crystal & space group & system & theory & remark & result \\
\hline
M-phase (P21/c) Hf$_{0.5}$Zr$_{0.5}$O$_2$ (010) film with 6 layers of metal ions and vacuum on both sides & - & alternating Hf and Zr planes, +1.5% biaxial strain, clean surfaces & r²SCAN+rVV10 & not checked against measurements & interlayer spacing between cation layers 1 and 2 (numbered from the surface, averaged over both faces) 2.366 Å; interlayer spacing between cation layers 2 and 3 (numbered from the surface, averaged over both faces) 2.628 Å; interlayer spacing between cation layers 3 and 4 (numbered from the surface, averaged over both faces) 2.555 Å \\
M-phase (P21/c) ZrO$_2$ ($\bar{1}$11) film with 6 layers of metal ions and vacuum on both sides & - & bare, doped with 1 Al for Zr and 1 interstitial H per 44 Å² cell, dopants in the second cation layer & one-shot HSE06 on r²SCAN+rVV10 orbitals and geometries & the same calculation in r2SCAN+rVV10 missed its lab check & ΔE$_{seg}$ vs. mid-slab site (< 0 if segregation is favored) -0.226 eV per Al \\
NH$_2$/NH-terminated β-Si$_3$N$_4$(0001) (6.0 NH$_2$ nm⁻², 6.0 NH nm⁻²) & - & band of the umbrella of CH3 bonded to N (mixed with the antisymmetric deformation of CH3 bonded to Si; 2 modes per cell) at the reacting site after the step N-H* + SiMe2(NMe2)2 → N-SiMe2(NMe2)* + HNMe2, simulation cell of 1.5 nm² & r²SCAN+rVV10 & such values missed their lab check in r2SCAN+rVV10; the product may have lower forms & ω$_{harm}$ (intensity-weighted mean) 1448 cm-1; harmonic wavenumber with deuterium substituted for hydrogen 1101 cm-1 \\
gas-phase reaction GaCl2(NEt2) → GaCl2(NHEt) + C2H4 & - & - & CCSD(T)//PBE0-D3(BJ) & not checked against measurements & Δ‡H at 298 K (one step) 302.5 kJ/mol \\
the gas-phase dissociative electron attachment e⁻ + ZnEt(NEt2) → ZnEt⁻ + NEt2 & - & - & r²SCAN-D4//ωB97X-D3(BJ) & not checked against measurements & 0 K thermochemical threshold energy 2.14 eV \\
sapphire (alumina) & - & Vac$_\text{Al}$–H$_\text{i}$ center, C1-symmetric defect with net charge -2 & PBEsol at r²SCAN's lattice & - & H-O bond distance at the defect site 1.005 Å; H···A distance (A = nearest acceptor faced by the defect H, here O) 2.091 Å \\
OH/H-terminated Ge(100)-(2×1) (one of each per dimer, all OH on the same side of the dimer row) & - & band of the Hf-Cl stretch of Cl bonded to Hf (the higher in wavenumber of 2 such; one mode per cell) at the reacting site after the step O-H* + HfCl4 → O-HfCl3* + HCl, simulation cell of 1.3 nm² & PBEsol & the product may have lower forms & mean length of the bonds involved in the stretch 2.328 Å \\
monoclinic HfO2 & P21/c & Mo on Hf's site, net spin 1 μB at charge +1 and 2 μB at charge 0 & r2SCAN & this method missed its lab check & charge-state transition level (0/+) referenced to the VBM 2.02 eV; charge-state transition level (0/+) under the CBM 2.57 eV \\